DFT results

anhydrite III (calcium sulphate) (P6222, #180) / DFT-r2SCAN (remark: signs depend on the cell's orientation) / linear electrooptic coefficient r41 (ionic term) 0.14 pm/V
AgAlTeS (Cc, #9) / r²SCAN and r²SCAN+rVV10 / εs 8.8